DFT results

PBEsol run on In2S2Se, neutral Se-site vacancy (V_{Se}) in a sheet, 35-atom cell, chemical potentials of the pure elements finished: formation energy = 1.4 eV